The band of the torsion of OH bonded to Si (the lower in wavenumber of 2 such; one mode per cell) at the reacting site after the step O-H* + SiMe3(OEt) → O-SiMe2(OEt)* + CH4 on amorphous SiO2 with 4.1 OH per nm² (1.5 nm² cell) was studied in r2SCAN+rVV10 (remark: not checked against measurements; one small patch, and a learned potential made the glass; the product may have lower forms), where its IR band intensity per simulation cell (electric field along the surface normal) equals 20 km/mol.